AlScGa4In2Se12 in #1 by AM05 -> directionally averaged hole effective mass (harmonic mean) 0.795 mₑ
zinc silicon nitride in #160 by HSE06@PBE -> calculated band gap 2.1 eV
ZnMnSe2 in #12, +2% equibiaxial strain in (001), other strain components zero by LDA -> magnetization M 0.0 μB/atom
zinc blende gallium antimonide, (110) plane strained biaxially by +0.75% by PBEsol -> mean atomic volume 30 Å³ per atom
Cu10HfSr in #191, (10-10) plane strained biaxially by -1.5% by LDA -> E(ε) − E(0) 4.255 meV per atom, average of the two in-plane principal stresses (tension taken as positive) -3.760 GPa
WMoS4 in Pm, +0.5% biaxial strain in the (001) plane by PBE+D3(BJ) -> unit-cell parameter a 5.493 Å, length of lattice vector b 3.171 Å, c 6.269 Å, density ρ 6.488 g/cc, mean nearest-neighbour distance 2.405 Å, d_min(S–first shell) 2.402 Å
NbWSi2 in #71 by r2SCAN -> enthalpy of formation 0.0 eV/atom
CdPTe3 in C2/m, +3.6% biaxial strain in the (001) plane, other dimensions held by PBEsol+D3(BJ) (remark: doubtful: the gap is so narrow that the bands may be inverted) -> directionally averaged hole effective mass (harmonic mean) 0.464 mₑ